Formula, Space group, Case, Theory, Remark, Result
NbRhNi, Amm2, -, optPBE-vdW, -, density of states within about 0.4 eV of the Fermi level 0.747 states/eV per atom
ordered Cd0.5Zn0.5Se, Pmn2_1, "(100) surface, film 8.2 angstroms in thickness", HSE06, -, surface energy 0.3 J/m²
TaCo4Al3, I4/mmm, "(100) surface, film 8.2 angstroms in thickness", PET-OMat-S (machine-learned potential), -, surface energy 1.9 J/m²
ZnV2O6, C2, -, r²SCAN, -, onset of strong absorption (10 per μm) 3.311 eV; reflectance at 589 nm 17.30 %; refractive index at 589 nm 2.425; extinction coefficient at 589 nm 0.000; refractive index at 193 nm 1.864; extinction coefficient at 193 nm 1.548
SrCuZn2Ga, Imm2, -, r2SCAN+D3(BJ)-ATM, -, density of states within about 0.2 eV of the Fermi level 0.468 states/eV per atom
In4Ga2PAs5, C2, "neutral Ga vacancy, 36-atom cell", HSE06, -, theoretical widest gap near the Fermi level 0.531 eV; theoretical gap between filled and empty levels 0.000 eV
Li4OBr2, I4/mmm, "(100) surface, film 5.8 angstroms in thickness", r2SCAN+D3(BJ)-ATM, -, surface energy 0.5 J/m²
Mn2AuS4, Fd-3m, "substitutional Bi on the Au site, 1 out of 4", MS-B86bl, -, density of states within about 0.4 eV of the Fermi level 0.450 states/eV per atom; spin polarisation near the Fermi level -80.70 %; net spin moment of the cell 18 μB; largest spin moment on one atom 2.330 μB
NiCuTe, -, "(001) film, about 12 Å thick (on the ordered crystal's own axes)", rVV10, -, density of states within about 0.2 eV of the Fermi level 0.645 states/eV per atom
Cd2Zn4SeTe5, P1, "neutral Te-site vacancy (site 5 of 5), calculated in a cell of 24 atoms", HSE06, -, theoretical widest gap near the Fermi level 1.734 eV; theoretical gap between filled and empty levels 1.734 eV
Na4HgP2, R-3m, "(11-20) surface, film 5.0 angstroms in thickness", revTPSS, -, ionization energy 2.9 eV
AgIn5Sb, I4mm, -, PET-OMat-S (machine-learned potential), -, volume 26 Å³ per atom
LaFeSi, P4/nmm, -, PBEsol+U, -, density of states within about 0.4 eV of the Fermi level 0.918 states/eV per atom
MgCu3Zn2, P6_3/mmc, "(10-10) surface, film 7.2 angstroms in thickness", HSE03, -, theoretical band gap 0.0 eV
Zr2NbRh, P4/mmm, "(110) surface, film 4.7 angstroms in thickness", PET-OMAD-S (machine-learned potential), -, surface energy 1.6 J/m²
LaCu2F6, C2/m, "(110) surface, 14.7 Å film", HISS, -, magnetic moment 0.1 μB per atom
PdAu2Zn2, R-3m, "neutral Au-site vacancy, calculated in a cell of 35 atoms", GGA-PBEsol, -, density of states within about 0.4 eV of the Fermi level 0.254 states/eV per atom
beta′-Mg9Si5, -, -, LAK, -, density of states within about 0.4 eV of the Fermi level 0.045 states/eV per atom
BaOsCoO6, P312, "(11-20) surface, film 10.2 angstroms in thickness", r2SCAN+rVV10, -, largest spin moment on one atom 2.562 μB
bismuth telluride, -, "neutral Bi-site vacancy (5-fold site) in a sheet, calculated in a cell of 30 atoms", HSE06, -, electron affinity 4.0 eV
K2HgTe2, Ibam, "substitutional Bi on the Te site, 1 out of 12", r2SCAN+rVV10, doubtful: it includes the strain energy of another functional's geometry, substitution energy 1.8 eV
In4GaAs4Sb, Imm2, "(100) surface, film 8.6 angstroms in thickness", AM05, -, electron affinity 3.8 eV
CuNiAl3, Cmcm, -, HSE06, -, formation energy -0.3 eV per atom
Nb3WMo2, Imma, -, GGA-PBEsol, -, bulk modulus 239 GPa